{"formula": "a-InGaZnO₄", "case": "O atom (bonded to 2 In and 2 Ga; 3.12 Å from the defect) at an O vacancy holding one H (charge +1; as H on metal; the missing O was bonded to 3 In and 1 Zn; nearest metals Zn at 1.8 Å, In at 2.2 Å, In at 2.3 Å, In at 2.5 Å and Zn at 3.0 Å)", "xc": "r2SCAN meta-GGA", "remark": "not checked against measurements; a learned potential made the glass; without the cell's charged background, about 0.2 eV higher per unit of positive charge; with the core hole its sign may differ", "initial-state O 1s binding-energy shift (relative to its element's mean in the defect-free film) [eV]": -0.29, "initial-state O 1s binding-energy shift (relative to the same atom without the defect) [eV]": 0.07}